bare W(110) versus amorphous Si3N4 with 4.3 NH2 and 4.3 NH per nm², initial uptake of HfCl4 after the inhibitor 1-hexyne (100 Pa; a full layer wherever it stays), precursor at 10 Pa; transition-state theory on r²SCAN+rVV10 (no better than guessing on published processes) (remark: this method missed its lab check on sticking probabilities; first steps on ideal surfaces, not a film's selectivity; one patch of a glass that a learned potential made; the limits are for a further step that takes 1 s or no time; the slab has a lower form; this approach missed its lab check on selectivity; uptake on Si3N4 may be too high; uptake on W(110) is rough); lower limit of the common logarithm of the W(110)-to-Si3N4 uptake-rate ratio at 150 °C -31.7; lower limit of the common logarithm of the W(110)-to-Si3N4 uptake-rate ratio at 250 °C -29.1; lower limit of the common logarithm of the W(110)-to-Si3N4 uptake-rate ratio at 350 °C -27.2; upper limit of the log10 uptake-rate ratio W(110)/Si3N4 at 150 °C -25.0; upper limit of the log10 uptake-rate ratio W(110)/Si3N4 at 250 °C -21.1; upper limit of the log10 uptake-rate ratio W(110)/Si3N4 at 350 °C -18.4